- trigonal YOF, substitutional phosphorus on the fluorine site, using elemental reference phases for the atomic chemical potentials: r2SCAN with HSE06 band edges (remark: not checked against measurements) formation energy with Fermi level in mid gap 9.85 eV, most stable charge with Fermi level in mid gap 2 e
- α-GaN, substitutional calcium on the gallium site, using elemental reference phases for the atomic chemical potentials: r2SCAN with HSE06 band edges (remark: not converged with the cell's size; not checked against measurements) formation energy with Fermi level in mid gap 1.25 eV, most stable charge with Fermi level in mid gap -1 e
- wurtzite AlN (P63mc, hexagonal), substitutional ruthenium on the aluminum site, using elemental reference phases for the atomic chemical potentials: rev-vdW-DF2 with HSE06 band edges (remark: not checked against measurements) formation energy with Fermi level in mid gap 6.73 eV, most stable charge with Fermi level in mid gap 1 e
- ZrHfO4 (Cmmm, orthorhombic), zinc at an interstitial site, using elemental reference phases for the atomic chemical potentials: HSE (remark: a lower state may be missing; not checked against measurements) formation energy with Fermi level in mid gap 0.56 eV, most stable charge with Fermi level in mid gap 2 e, formation energy with Fermi level at valence band top (charge +2) -4.76 eV, formation energy with Fermi level at valence band top (charge +1) 0.32 eV, formation energy with Fermi level at valence band top (charge 0) 5.45 eV
- GaInZnO4 (R3m, rhombohedral), substitutional niobium on the indium site, using elemental reference phases for the atomic chemical potentials: rev-vdW-DF2 with HSE06 band edges (remark: not checked against measurements) formation energy with Fermi level in mid gap -4.24 eV, most stable charge with Fermi level in mid gap 2 e
- hexagonal La2O3 (P-3m1), Rh on La's site, with the pure elements as reservoirs: r2SCAN with HSE06 band edges (remark: not checked against measurements) formation energy with Fermi level in mid gap 8.22 eV, most stable charge with Fermi level in mid gap -1 e
- AlSb (F-43m, cubic), substitutional germanium on the antimony site, using elemental reference phases for the atomic chemical potentials: r2SCAN+rVV10 with HSE06 band edges (remark: not checked against measurements) formation energy with Fermi level in mid gap 0.57 eV, most stable charge with Fermi level in mid gap -1 e
- HfO2 (P42/nmc), Si on O's site, with the pure elements as reservoirs: HSE (remark: an unsure finite-size correction; not checked against measurements) formation energy with Fermi level in mid gap 1.46 eV, most stable charge with Fermi level in mid gap 6 e, formation energy with Fermi level at valence band top (charge +6) -17.48 eV